crystal  space group  system  method  remark  result
monoclinic zirconia  P21/c  W-on-Zr substitution, at the chemical-potential limit giving the lowest formation energy, Δμ(W) = 0 eV, Δμ(Zr) = -4.94 eV (elemental references)  r²SCAN with HSE06 band edges  not checked against measurements  formation energy E_f of the defect with charge -3 for a Fermi level at the top of the valence band 15.83 eV
short-circuited TiN(111)/HfO2(001)/TiN(111) capacitor with a polar Pca2_1 film and Ti-terminated electrodes  -  8 cation planes thick, rock-salt TiN strained to fit the film, abrupt single-domain model, polarization counted from cubic fluorite, with 1 O removed for each outermost cation at its top interface, polarized away from the top interface  LDA on r²SCAN+rVV10 geometries  not checked against measurements  change in conduction band offset at the top electrode relative to the stoichiometric interface 0.16 eV
reaction Sc(Me-amd)Cp2* → Sc(Me-amd)(Cp)* + (Cp)* on Al/Sc-terminated Al3Sc(111) precovered with 6.9 H per nm²  -  2.03 nm² cell, Me-amd: N,N'-dimethylacetamidinate  harmonic transition-state theory on optB88-vdW//rev-vdW-DF2  the same calculation in rev-vdW-DF2 missed its lab check on clean surfaces' barriers; the search may have missed a lower arrangement of the layer; the barrier may be far too high, as the top wasn't joined to the reactant; any barrier to entering the layer is left out; no saddle, as the path falls straight to the products; may be too fast, as any rise to the separated fragments isn't counted  log10 of the reactive sticking coefficient at 300 °C, neglecting site blocking by the layer -4.5
γ-InSe (R3m) with P on 6.25% of the Se sites (1.1×10²¹ cm⁻³)  -  bulk layered crystal, periodic array of neutral dopants, site beside 3 In (in its layer's lower half, along z), at the undoped r2SCAN+rVV10 lattice, site symmetry 3m, no spin-orbit coupling  r²SCAN on r²SCAN+rVV10 geometries  the same calculation in HSE06 missed its lab check; another form is close in energy, and other methods may prefer it  Burstein–Moss shift of the undoped host at the same hole concentration in the rigid-band approximation 0.889 eV; rigid-band m*_opt of the dopant-free host at matched hole concentration 0.668 m_0; ħω_p (unscreened, undoped host in the RBA, equal hole density) 1.48 eV